S at the asymmetric 61.9° grain boundary (1 -5 5)/(-7 -1 1) (Σ17) in fluorite CoSi2, minimum-energy arrangement found, solute density 3.96 atoms nm⁻²
functional: r2SCAN meta-GGA
remark: the solute changed the boundary's structure
shortest sulfur-cobalt distance: 2.21 Å
average Bader charge of the sulfur solutes: -0.93 e
⟨V_Voronoi⟩ of solute S: 16.1 Å^3